First-principles data

compound; symmetry; method; result
monoclinic Ba8Pt3Ag2; C2/m; r2SCAN meta-GGA; Fermi-level DOS including spin-orbit effects 0.52 per eV per atom
YScSn; P4/nmm; r2SCAN meta-GGA; Fermi-level DOS including spin-orbit effects 0.67 per eV per atom
orthorhombic BaAu3Zn2; Cmcm; r2SCAN meta-GGA; Fermi-level DOS including spin-orbit effects 0.34 per eV per atom
YThPt6; P4/mmm; r2SCAN meta-GGA; Fermi-level DOS including spin-orbit effects 0.38 per eV per atom
tetragonal Pt2FeGa; P4/mmm; r2SCAN meta-GGA; Fermi-level DOS including spin-orbit effects 0.54 per eV per atom
FeNi5Pt2; I4/mmm; r2SCAN meta-GGA; "Fermi-level DOS including spin-orbit effects 0.83 per eV per atom; binding energy per atom relative to free atoms (SOC included) 4.81 eV atom⁻¹"
tetragonal Zr5TaSi4; P4/m; r2SCAN meta-GGA; "Fermi-level DOS including spin-orbit effects 0.58 per eV per atom; binding energy per atom relative to free atoms (SOC included) 6.30 eV atom⁻¹"
Cu2AuIn; Pmmn; r2SCAN meta-GGA; Fermi-level DOS including spin-orbit effects 0.29 per eV per atom